formula & space group & functional & result \\
\hline
orthorhombic CaZrO3 & Pnma & hybrid DFT (HSE06) & computed energy band gap 5.66 eV \\
Cd4SeS3 & Pmn21 & r2SCAN+rVV10 & shear modulus of elasticity 15 GPa; Young's modulus E 42 GPa \\